Simulation summary

When [Cd(C3H4N2)(H2O)5]²⁺ in aqueous solution (octahedral, singlet, ligand bound by 1 ring N, protonated at ring N; ligand, in any protonation state: pyrazole) is calculated with ωB97M-V/SMD//B3LYP-D4 with no outer waters, the Cd–N(ring) Wiberg bond index is 0.18, the min. Cd–O(aqua) Wiberg bond order (WBO) is 0.08 and the maximum Cd–OH₂ Wiberg bond index is 0.11.